Calculations on the (110) surface plane of Ti₂TaIr (P4/mmm, tetragonal) (4.4 Å slab) with WC (remark: doubtful: it includes the strain energy of another functional's geometry) yield a surface formation energy of 2.26 J m⁻².

With PET-OMAD-S (machine-learned potential), we obtain for the (110) surface plane of MgPdAu₆ (Fmmm, orthorhombic) (11.7 Å slab) a surface formation energy of 1.03 J m⁻².

Calculations on the (100) surface of SrAu2Zn2 (I4/mmm) (6.3 Å film) with optB86b-vdW (remark: doubtful: it includes the strain energy of another functional's geometry) yield a surface formation energy of 0.96 J m⁻².

With DFT (r2SCAN), we obtain for the (100) surface plane of UIr₂Ge₂ (P4/nmm, tetragonal) (6.2 Å slab) (remark: not the ground state; doubtful: it includes the strain energy of another functional's geometry) a surface formation energy of 1.59 J m⁻².